Calculated properties

| compound | system | method | remark | result |
|---|---|---|---|---|
| AlN | Be–Zn complex (Be_Al–Zn_Al), charge +1, spin 3/2, about Cs symmetry, nucleus: Zn with 4 N at 1.91 to 2.17 Å, part of the defect, 5.13 Å from the atom with the most spin | HSE | a lower, rearranged state exists; a state with opposed spins is lower; the ground state is unsure | ⁶⁷Zn quadrupolar coupling constant CQ -45.0 MHz; nuclear quadrupole coupling asymmetry η 0.59; local spin population from Voronoi analysis 0.103 electrons; l = 0 projected spin population in the atom's PAW sphere -0.030 electrons; net p-electron spin within the atom's projector augmented-wave sphere 0.053 electrons; integrated d spin density inside the atomic PAW sphere 0.090 electrons |
| ZnO | Li–Li complex (Li_Zn–Li_Zn), charge -1, spin 1/2, about C1 symmetry, nucleus: Zn with 4 O at 1.94 to 1.99 Å, 1.99 Å from the atom with the most spin | PBEsol on HSE06 geometries | - | ⁶⁷Zn quadrupolar coupling constant CQ 3.43 MHz; local spin population from Voronoi analysis 0.019 electrons |